First-principles data

With MS0, we obtain for Al1 Lu3 O6 [Cmc21] (remark: doubtful: it includes the strain energy of another functional's geometry) a formation energy from the elements of -3.61 eV per atom.

Calculations on Sc6PSb5 [C2/m] with PET-MAD-S 1.6 (machine-learned potential) yield an incompressibility of 71 GPa.

With r²SCAN-L, we obtain for C2 Ge2 Ta1 Ti3 [Pmm2] (remark: doubtful: the average over energy may be far from the value at the Fermi level itself, and can even change the other way) a density of electronic states g(E) within roughly 0.2 eV on either side of the Fermi level of 0.555 states/eV per atom.

Calculations on Cl6 Ga1 In1 [C2] with HSE06+D3 yield an a of 6.267 Å, a unit-cell parameter b of 10.85 Å, a lattice constant c of 6.404 Å, a volumetric mass density of 3.196 g/cc, an average nearest-neighbor distance ⟨d_NN⟩ of 2.393 Å and a β angle of the conventional unit cell of 108.6 °.

With r2SCAN, we obtain for Ga3 Nb4 [P6/mmm] a density of electronic states g(E) within roughly 0.2 eV on either side of the Fermi level of 0.757 states/eV per atom.

With LDA, we obtain for Ga2 Li1 P1 Se2 [I-4m2] a volume per atom of 21.4 Å3/atom.

With r2SCAN, we obtain for Ni2 W1 [Cmcm] (+2% biaxial strain in the (001) plane, other dimensions held) a density of electronic states g(E) within roughly 0.2 eV on either side of the Fermi level of 0.731 states/eV per atom, an E_strain of 18.05 meV atom⁻¹ and a half-trace of the in-plane stress tensor (compression negative) of 11.65 GPa.

Calculations on Mg7 Se5 Te2 [R3m] (+2% uniaxial strain along [11-20]) with PBEsol yield a directional harmonic mean hole mass ⟨1/m_h*⟩⁻¹ of 0.505 m0, an E_strain of 1.324 meV atom⁻¹ and a uniaxial stress (+ tensile, − compressive) of 0.758 GPa.

With PET-OMat-S (machine-learned potential), we obtain for Co1 V11 [Immm] (-2.4% uniaxial strain along [001]) an E_strain of 1.492 meV atom⁻¹ and a uniaxial stress (+ tensile, − compressive) of -1.629 GPa.

With PBEsol, we obtain for PbHfSe3 [Pm-3m] a wavenumber of the lowest-lying optical phonon at the Brillouin zone centre (negative if imaginary) of -90.63 cm-1.

Calculations on TaCo8 [I4/mmm] (no spin) with optPBE-vdW yield a density of electronic states g(E) within roughly 0.4 eV on either side of the Fermi level of 1.956 states/eV per atom.

With mBEEF, we obtain for MnFeRhGe [F-43m] a net magnetic moment μ of 1.03 Bohr magnetons per atom.

With PET-OMAD-S (machine-learned potential), we obtain for Bi1 Ge1 In1 [Cm] a volume per atom of 25.8 Å3/atom.

Calculations on R-Nb2O5 (+2.4% uniaxial strain along [001]) with r2SCAN (remark: doubtful) yield a directional harmonic mean hole mass ⟨1/m_h*⟩⁻¹ of 1.980 m0.

With BEEF-vdW, we obtain for Cl6 Pt1 Ra1 [R-3m] a wavenumber of the lowest-lying optical phonon at the Brillouin zone centre (negative if imaginary) of -34.40 cm-1.

With HSE06, we obtain for Mg2 Nb2 O8 Sr1 [R3m] a calculated electronic band gap of 5.19 eV.

Calculations on Ba1 Bi1 Fe1 La1 O6 [Cm] with HSE12s yield a largest atomic spin magnetic moment of 4.213 Bohr magnetons.

With r2SCAN, we obtain for Ag1 I1 Mg2 O6 [R3] (R3 order with 62% unlike pairs) a density of electronic states g(E) within roughly 0.4 eV on either side of the Fermi level of 0.215 states/eV per atom and an energy relative to the R3 ordering with 100% unlike pairs of 109.7 meV atom⁻¹.

Calculations on Pt1 S3 Sn1 Te1 [P3m1] (+0.8% uniaxial strain along [11-20]) with rev-vdW-DF2 yield a density of electronic states g(E) within roughly 0.2 eV on either side of the Fermi level of 0.392 states/eV per atom, an E_strain of 0.176 meV atom⁻¹ and a uniaxial stress (+ tensile, − compressive) of 0.531 GPa.

Calculations on Ge2 V1 [Fddd] with r2SCAN yield an incompressibility of 141 GPa.

With r2SCAN, we obtain for CsKNa2Zn4P4 [I4mm] an effective mass of electrons of 0.16 m0.

Calculations on Co2Au10InSn3 [Cm] (spins ferromagnetic) with LDA yield a density of electronic states g(E) within roughly 0.4 eV on either side of the Fermi level of 0.643 states/eV per atom, a spin polarization P close to the Fermi level of -36.44 % and a largest atomic spin magnetic moment of 1.027 Bohr magnetons.

Calculations on C5H5N3O [P-1] (at 2 GPa) with MACE-MPA-0+D3(BJ) (machine-learned potential) (remark: without LO-TO splitting) yield an ω_max(Γ) of 3538 cm-1.

With MACE-MPA-0 (machine-learned potential), we obtain for Cd2 S1 Te4 Zn3 [R3m] a volume per atom of 30.6 Å3/atom.